## (001) cubic B12 U1 surface (Fm$\bar{3}$m, cubic), 7.4 Å film
HISS results
E$_{vac}$ − E$_F$: 5.43 eV
measured: B12 U1 (Fm-3m): work function = 2.89 eV (extrapolated to 0 K from linear high-temperature dependence)

## lacunar spinel V$_4$AlS$_8$ (F$\bar{4}$3m, cubic), bromine on the sulfur site (4-fold site), 1 in 16
r2SCAN+D3(BJ) results
substitution energy E$_{sub}$: -1.26 eV

## ZnGeTe (P3m1)
HSE06 results
electronic density of states near the Fermi level (within about 0.4 eV): 0.316 states/eV per atom

## triclinic Pb3 S2 Se2 Sn1 (P$\bar{1}$, triclinic), thallium on the lead site (next to 4 S and 2 Se), 1 in 12
optB88-vdW results
theoretical maximum bandgap in the neighbourhood of the Fermi energy: 0.272 eV
theoretical occupied-unoccupied gap: 0.000 eV

## orthorhombic B2 N1 P1 (Pmn2$_1$, orthorhombic)
MS0 results
remark: doubtful: it includes the strain energy of another functional's geometry
enthalpy of formation: -0.41 eV/atom

## (11$\bar{2}$0) rhombohedral Al2 Ga2 N3 P1 surface (R3m, rhombohedral), 4.9 Å film
r²SCAN results
ionization energy: 5.05 eV

## (010) orthorhombic Cd1 Se4 Te1 Zn4 surface (Imm2, orthorhombic), 6.2 Å film
PBEsol results
theoretical lowest direct bandgap: 1.114 eV

## tetragonal Ca1 Ge2 Pt1 Si1 (I4mm, tetragonal), scandium on the calcium site, 1 in 5
r²SCAN results
electronic density of states near the Fermi level (within about 0.4 eV): 0.293 states/eV per atom

## LiBa5Nb4O15 (R-3m), Sb substituting for Nb (3-fold site), 1 in 4
r²SCAN results
electronic density of states near the Fermi level (within about 0.4 eV): 0.156 states/eV per atom

## (001) orthorhombic Pb2 S3 Sn1 surface (Immm, orthorhombic), 6.2 Å film
r²SCAN results
remark: doubtful
E$_{vac}$ − E$_F$: 3.67 eV

## gahnite (ZnAl$_2$O$_4$)
MACE-MPA-0 (machine-learned potential) results
enthalpy of formation: -2.78 eV/atom
measured: formation enthalpy = -493.6 kcal/mol (gahnite, 298 K)

## YAl3C3 (P63/mmc), Sn substituting for Al (3-fold site), 1 in 18
MS-PBEl results
remark: doubtful: it includes the strain energy of another functional's geometry
substitution energy E$_{sub}$: 2.83 eV

## alpha-MoO$_3$, vanadium on the molybdenum site, 25% V
rVV10 results
lattice parameter a: 14.15 angstrom
lattice parameter b: 3.694 angstrom
lattice parameter c: 3.895 angstrom
doped-site bond distance d$_{avg}$, averaged over the 4 nearest neighbours: 1.808 angstrom
volume change per atom: -1.500 %

## (11$\bar{2}$0) hexagonal Sc1 Se1 surface (P$\bar{6}$m2, hexagonal), 9.0 Å film
r2SCAN+rVV10 results
E$_{vac}$ − E$_F$: 3.32 eV

## triclinic As1 Ba2 Ga1 Sn1 (P$\bar{1}$, triclinic), neutral tin-on-arsenic antisite defect, 30-atom cell, from the pure elements
SevenNet-l3i5 (machine-learned potential) results
formation energy: 1.87 eV

## tetragonal Cs1 Cu1 K4 O2 Se1 (P4/mmm, tetragonal), nitrogen on the oxygen site, 1 in 8
r²SCAN results
lattice parameter a: 5.314 angstrom
lattice parameter c: 9.346 angstrom
avg. dopant–NN distance: 1.728 angstrom
volume change per atom: 0.774 %